r2SCAN+rVV10 gives Pbcn W2C(111) on P4/nmm Ba2OTe(001) a shortest nearest-neighbour distance across the interface of 2.79 Å and an interface dipole of 2.08 eV. r2SCAN+rVV10 with HSE06 band edges predicts that R-3m CaCN2(01-12) on a P3121 Te(10-10) substrate has a barrier height for holes going from CaCN2 to Te of -1.05 eV and a barrier height for electrons going from Te to CaCN2 of 3.39 eV. r2SCAN+rVV10 gives P63/mmc Ho(0001) on I41/amd TbPO4(100) (remark: this method failed a lab check: work of separation) a W_sep of 1.38 J/m^2. r2SCAN+rVV10 gives R-3m NaHoS2(0001) on P-3m1 MgBr2(0001) a W_sep of 0.250 J/m^2, a shortest nearest-neighbour distance across the interface of 3.17 Å and an interface dipole of -0.222 eV. r2SCAN+rVV10 predicts that Fm-3m Au(100) on R-3m NaInSe2(10-14) (remark: this method failed a lab check: work of separation) has a W_sep of 0.895 J/m^2. r2SCAN+rVV10 gives Fm-3m Ag(100) on Fm-3m PbPo(100) a shortest nearest-neighbour distance across the interface of 2.88 Å and an interface dipole of 0.247 eV. HSE06+SOC predicts that InAs0.375P0.625/Hg0.5Cd0.5Se on GaSb(110) has a barrier height for holes going from InAs0.375P0.625 to Hg0.5Cd0.5Se of 0.244 eV, a computed band gap of InAs0.375P0.625 of 0.579 eV and a computed band gap of Hg0.5Cd0.5Se of 0.515 eV. r2SCAN+rVV10 predicts that Sb(0001)/anatase-type TiO2(001) (remark: this method failed a lab check: a work of adhesion's change between two substrates) has a W_sep of 0.340 J/m^2, an adhesion work (no more than twice the surface energy of the metal) of 0.338 J/m^2 and a contact angle of 82.8 °.